First-principles data

According to r2SCAN+rVV10, SiTe in Cmc2₁, No. 36 (initial space group Cmc21) has a G_VRH of 18.30 GPa, an E_VRH of 45.17 GPa and a VRH Poisson's ratio of 0.234. According to PET-OMat-S (machine-learned potential), InAl4AsSb4 in I-4 (at 1 GPa) has a G_VRH of 27.04 GPa, an E_VRH of 69.46 GPa, an elastic tensor component C11 of 83.61 GPa, an elastic tensor component C12 of 35.31 GPa, an elastic tensor component C13 of 41.81 GPa and an elastic tensor component C33 of 78.81 GPa. According to PET-OMat-S (machine-learned potential), In₅Fe in I4/mcm, No. 140 has a G_VRH of 21.51 GPa, an E_VRH of 55.51 GPa, an elastic tensor component C11 of 72.23 GPa, an elastic tensor component C12 of 19.26 GPa, an elastic tensor component C13 of 30.26 GPa and an elastic tensor component C33 of 104.0 GPa. According to PET-MAD-S 1.6 (machine-learned potential), La2Pt4InSi3 in P-4m2 has a G_VRH of 33.49 GPa, an E_VRH of 91.93 GPa, an elastic tensor component C11 of 170.0 GPa, an elastic tensor component C12 of 74.75 GPa, an elastic tensor component C13 of 111.0 GPa and an elastic tensor component C33 of 153.0 GPa. According to PET-OMAD-S+D3(BJ) (machine-learned potential), P2S3 in Pnma has a G_VRH of 21.01 GPa, an E_VRH of 51.11 GPa and a VRH Poisson's ratio of 0.216. At the PET-OMat-S (machine-learned potential) level, PtW₃ in Pm3̄n, No. 223 shows a G_VRH of 71.54 GPa, an E_VRH of 197.9 GPa, an elastic tensor component C11 of 533.2 GPa, an elastic tensor component C12 of 157.3 GPa, an elastic tensor component C44 of 32.42 GPa and a VRH Poisson's ratio of 0.383. According to PET-MAD-S 1.6 (machine-learned potential), Mo₃Nb₂Ti in Cmmm, No. 65 has a G_VRH of 47.78 GPa, an E_VRH of 129.5 GPa, a VRH Poisson's ratio of 0.355, a longitudinal wave speed cL in a polycrystal of 4.946 km s⁻¹, a transverse elastic wave velocity in the polycrystal of 2.345 km s⁻¹ and a Debye temperature ΘD from the average sound velocity of 307.9 K. At the MACE-MPA-0 (machine-learned potential) level, CaCsI₃ in Cmcm, No. 63 shows a G_VRH of 6.56 GPa, an E_VRH of 16.91 GPa, a VRH Poisson's ratio of 0.289, a longitudinal wave speed cL in a polycrystal of 2.352 km s⁻¹, a transverse elastic wave velocity in the polycrystal of 1.282 km s⁻¹ and a Debye temperature ΘD from the average sound velocity of 118.8 K. According to PET-OMat-S (machine-learned potential), Cs2PtBi2 in Cmcm has a G_VRH of 5.96 GPa, an E_VRH of 15.64 GPa, a VRH Poisson's ratio of 0.311, a longitudinal wave speed cL in a polycrystal of 1.804 km s⁻¹, a transverse elastic wave velocity in the polycrystal of 0.945 km s⁻¹ and a Debye temperature ΘD from the average sound velocity of 89.33 K. At the PET-OMat-S (machine-learned potential) level, Al₄Fe₃ in C2/m, No. 12 (remark: doubtful: it relaxed to a cell whose proportions differ from the given one's by over 8%) shows a G_VRH of 56.49 GPa, an E_VRH of 147.1 GPa, a highest Γ-point phonon frequency of the simulation cell of 395.5 1/cm, a VRH Poisson's ratio of 0.302, a longitudinal wave speed cL in a polycrystal of 6.394 km s⁻¹ and a transverse elastic wave velocity in the polycrystal of 3.404 km s⁻¹. At the DFT (r2SCAN) level, CdBi2O6 in P-31m shows a G_VRH of 39.80 GPa, an E_VRH of 106.3 GPa, an elastic tensor component C11 of 213.4 GPa, an elastic tensor component C12 of 124.4 GPa and an elastic tensor component C13 of 69.52 GPa. At the PET-MAD-S 1.6 (machine-learned potential) level, ZnTiBr6 in Fm-3m shows a G_VRH of 12.16 GPa, an E_VRH of 32.91 GPa, an elastic tensor component C11 of 51.57 GPa, an elastic tensor component C12 of 30.12 GPa, an elastic tensor component C44 of 13.23 GPa and a VRH Poisson's ratio of 0.353.